DFT results

We ran PBE0-D3(BJ)//ωB97X-D3(BJ) on the gas-phase dissociative ionization e⁻ + YH → Y + H⁺ + 2 e⁻ (remark: not checked against measurements; an atom's spin-orbit lowering may be too small) and found that its 0 K thermochemical threshold energy is 16.27 eV.

When dissociative electron ionisation of an isolated LaCl₃(C₂H₄) molecule into LaCl₃⁺, neutral C₂H₄ and 2 outgoing electrons is calculated with CCSD(T)//ωB97X-D3(BJ) (remark: not checked against measurements), the 0 K thermochemical threshold energy is 10.87 eV.

When the gas-phase reaction AsH2(SMe) → AsH2 + SMe is calculated with PBE0-D3(BJ), the initial-state As-S bond length for the ligand that is lost is 2.226 Å, the cumulative Wiberg-Mayer bond order of the leaving ligand to the remaining fragment is 1.01, the relaxed force constant of the cleaved bond, before cleavage is 205 N/m, the Bader fragment charge of the leaving ligand before dissociation is -0.29 e and the electronic dissociation energy with fragments kept at their geometries in the reactant is 256 kJ mol⁻¹.

When a gain peak (mostly the symmetric C-H stretch of CH3 bonded to Si) in the infrared difference spectrum (after less before, reacting groups only, field normal to the surface, 20 cm-1 line width) of the step Si-H* + SiMe3(NMe2) → Si-SiMe3* + HNMe2 on Si(111), with one H on each top Si atom (1.2 nm² cell) is calculated with r²SCAN+rVV10 (remark: not checked against measurements; this method's intensities are noisy on Si and Ge, and weak ones by twofold or more; the product may have lower forms), the gain in integrated IR intensity per cell, taken as that of one line of matching height is 14 km/mol.

We ran harmonic transition-state theory on rev-vdW-DF2 on bond scission in Ni(CO)₃* to give Ni(CO)₂* and CO* on NiSi(010) with a mixed Ni–Si termination (axis convention b < a < c) (remark: this method missed its lab check on barriers) and found that its log10(k1/s⁻¹), forward step, T = 200 °C is 11.5, its log10(k1/s⁻¹), forward step, T = 300 °C is 11.8, its log10(k1/s⁻¹), forward step, T = 400 °C is 12.0 and its log₁₀(k_−1/s⁻¹), reverse step, per site with θ = 1 for each reacting adsorbate, T = 300 °C is 8.4.

We ran r²SCAN with semicore states on a Ga atom (bonded to 5 O at 1.86 to 2.20 Å) in amorphous Ga-Zn oxide (Ga:Zn = 2:1) (defect-free, quenched sample 1) (remark: such values missed their lab check; a learned potential made the glass) and found that its NQCC C_Q for Ga-71 is -25.4 MHz.

When an O atom (of a hydroxyl; neighbours Zn at 1.90 Å (which has 4 O), In at 2.42 Å (5 O); H at 0.965 Å; 0.97 Å from the defect) at interstitial H (charge -1; as a hydroxyl; nearest metals Zn at 2.5 Å, In at 2.9 Å, Ga at 3.3 Å, Ga at 3.4 Å and Zn at 3.6 Å) in InGaZnO₄ (amorphous, low density, 4.75 g/cm³) is calculated with r²SCAN ΔSCF (remark: a learned potential made the glass; it may ionize in a larger cell; metals trap two of the electrons, and in HSE06 such forms are almost never as stable as charge +1; without the cell's charged background, about 0.2 eV higher per unit of positive charge), the O 1s chemical shift in binding energy, referenced to the average of all O sites in the defect-free film is 0.33 eV.

When a Si atom (in ClSi; bonded to Cl, and to 3 Ir of the surface) of reacted SiH3Cl (split into ClSi (on Ir) and 3 × H (on Ir)) on bare Ir(111) slab (adsorbed at a surface density of 0.98 × 10¹⁴ per cm²) is calculated with r²SCAN+rVV10 (remark: other products may be lower), the silicon–chlorine bond length is 2.02 Å, the length of the shortest bond from silicon to surface iridium is 2.27 Å, the longest Si–Ir(surf) bond length is 2.31 Å and the Δz above the uppermost heavy atom of the adsorbate-free surface is 1.7 Å.

When an O atom (bonded to C and Sn; one of 4 alike) of gaseous bis(acetylacetonato)tin (Sn(acac)2) (gas phase, single molecule) is calculated with HSE06 ΔSCF on r²SCAN+rVV10 geometries, the O 1s core-electron binding energy (CEBE) relative to vacuum after calibration to a single measured line is 536.62 eV and the O 1s core-level shift with respect to O bound to 2 H atoms in gaseous H₂O is -3.28 eV.

When the second transition state in the aqueous cleavage of the Sn-N bond of Sn(OH)3-NHSn(OH)3 (a cluster model of the oxidised surface of a nitride of Sn) by HF2⁻ (3 further explicit waters, etchant at 1 mol/L, a path on which the metal first binds the new group; at this point: Sn-F forms and H transfer) is calculated with B3LYP-D4/C-PCM, the Sn–N distance to the leaving group is 2.205 Å, the absolute value of the imaginary frequency is 63 cm-1, the r(Sn–F, forming) is 3.101 Å and the angle between the incoming and leaving groups at the reaction center is 92 degrees.

We ran r²SCAN+rVV10 on Y-doped wurtzite Al₀.₈₃Sc₀.₁₇N with Y on 8.33% of cation sites (zero stress, one Al₃₆Sc₈Y₄N₄₈ SQS supercell, coherent switching path through the planar layered-hexagonal structure) (remark: this method missed its lab check; real films switch at far lower fields) and found that its Ec,int from the path's maximum slope, forward direction is 20.0 MV/cm and its intrinsic coercive field for backward switching, from the steepest slope of the energy path is 19.9 MV/cm.

We ran PBEsol on CaPdCd₂ (Pnma) (structure optimized with r2SCAN, axes chosen so that b > a > c) and found that its specific Sharvin conductance, (111) plane is 0.454 ×10¹⁵ S/m².